| Formula | Symmetry | Theory | Result |
|---|---|---|---|
| cubic Nb1 Ta1 V1 W1 | F-43m | DFT-r2SCAN | ⟨V_Bader⟩(Ta) 17.0 Å^3; ⟨V_Bader⟩(Nb) 15.5 Å^3; ⟨V_Bader⟩(V) 12.2 Å^3; ⟨V_Bader⟩(W) 21.6 Å^3 |
| PrAsO4 | I41/a | DFT-r2SCAN | ⟨V_Bader⟩(Pr) 16.4 Å^3; ⟨V_Bader⟩(As) 7.0 Å^3; ⟨V_Bader⟩(O) 13.6 Å^3 |
| trigonal Co4 Fe3 Ge2 | P-3m1 | DFT-r2SCAN | ⟨V_Bader⟩(Fe) 10.7 Å^3; ⟨V_Bader⟩(Co) 11.3 Å^3; ⟨V_Bader⟩(Ge) 13.6 Å^3 |
| K4CdZnGe2 | C2/m | DFT-r2SCAN | ⟨V_Bader⟩(K) 25.0 Å^3; ⟨V_Bader⟩(Cd) 36.3 Å^3; ⟨V_Bader⟩(Zn) 29.9 Å^3; ⟨V_Bader⟩(Ge) 46.1 Å^3 |